KCsO2 (space group C2/c, monoclinic) | HISS | calculated widest gap in the density of states around EF 4.117 eV | calculated energy gap between occupied and unoccupied states 4.117 eV
Sn2S3Se, iodine atom occupying a selenium lattice site (I_{Se}) in a sheet, 1 out of 6 | DFT-HSE06 | calculated widest gap in the density of states around EF 1.858 eV | calculated energy gap between occupied and unoccupied states 0.000 eV